- orthorhombic Pd7SnP2 (Fmmm), (1 1 0) face, film thickness 4.0 Å: r²SCAN mean distance to the nearest neighbour 2.438 Å, distance between the film's outermost nuclei 2.499 Å, shortest distance between two atoms 2.322 Å
- Co3PdNi2 (P3m1), (11-20) surface, 7.6 Å film: r²SCAN mean distance to the nearest neighbour 2.375 Å, distance between the film's outermost nuclei 7.029 Å, shortest distance between two atoms 2.298 Å